When SrAsH (space group R3m) (-1.5% biaxial strain in the (0001) plane) is calculated with PET-OMat-S+D3(BJ) (machine-learned potential), the energy relative to the unstrained cell is 2.003 meV/atom and the mean in-plane stress, positive in tension is -1.038 GPa. When CaSn2Se3 (space group P-3m1) is calculated with SevenNet-0 (machine-learned potential), the elastic constant C44 is 33.66 GPa, the Poisson's ratio (Hill average) is 0.309, the longitudinal speed of sound in a polycrystal is 3.917 km/s, the transverse speed of sound in a polycrystal is 2.060 km/s and the elastic Debye temperature is 227.0 K. We ran optB88-vdW on C2I4O2Pt2 (space group C2/c) (remark: doubtful) and found that its hole mass (harmonic mean over directions) is 1.925 m_e. When TaSi3C4 (space group Amm2) is calculated with GGA-PBEsol, the bulk modulus is 208 GPa. We ran MACE-MPA-0 (machine-learned potential) on Ta3Sb4 (space group I4/mmm) and found that its energy of formation is 0.02 eV/atom. When ZrIr2Au (space group P4/mmm) (+1% uniaxial strain along [001]) is calculated with GGA-PBEsol, the volume is 15.9 Å³/atom. When CoAl6 (space group R-3m) (spins alternating (0001) planes) is calculated with GGA-PBEsol, the density of states within about 0.4 eV of the Fermi level is 0.488 states/eV per atom and the largest spin moment on one atom is 0.528 μB. When Al3N2As (space group I-4m2) (+0.75% biaxial strain in the (001) plane) is calculated with GGA-PBEsol, the lowest optical phonon at the zone centre (negative if imaginary) is 132.4 cm⁻¹.